LaScO3/AgTa0.5Sb0.5O3 on KTa0.75Sb0.25O3(001) by a dielectric-dependent hybrid+SOC -> band offset VBM(LaScO3) − VBM(AgTa0.5Sb0.5O3) -0.508 eV, theoretical band gap Eg of LaScO3 6.21 eV, theoretical band gap Eg of AgTa0.5Sb0.5O3 3.47 eV